Computed values

Ag2MgSiO4 in I-4 / HSE06 / m_e* 0.40 m_0
ordered ZrIn0.5Al0.25Ga0.25 in Cmmm / PBEsol / cell volume per atom 19.9 A^3/atom
CeRuSbO in P4/nmm, on the lattice of CeRuAsO / r2SCAN / N(E) within ~0.2 eV of E_F 0.687 states/eV per atom / spin polarization P close to the Fermi level 51.16 % / polycrystalline shear modulus in the Voigt-Reuss-Hill approximation 58.61 GPa / polycrystalline Young's modulus (Hill) 152.7 GPa / elastic constant C11 231.1 GPa / elastic constant C12 132.8 GPa
Sr2Au3Ag4 in Fmmm / HSE06 / cell volume per atom 22.2 A^3/atom
TaMoCo8Al2 in P3m1 / PBEsol / minimum optical phonon frequency ω_min at the Γ point (imaginary modes negative) 57.13 cm⁻¹
ordered Zr0.5Ti0.5Se2 in P2/m, -2% biaxial strain in the (001) plane / r²SCAN+D3(BJ) / N(E) within ~0.2 eV of E_F 0.117 states/eV per atom / E_strain 5.370 meV per atom / ⟨σ_∥⟩ (tension positive) -1.852 GPa
C10H8Br2Fe in P2_1, at 2 GPa / HSE12s / computed E_g (direct) 5.522 eV
CoNi4Ru2Al4 in P3m1, +0.75% shear strain between [11-20] and [1-100] / PBEsol / computed band gap 0.00 eV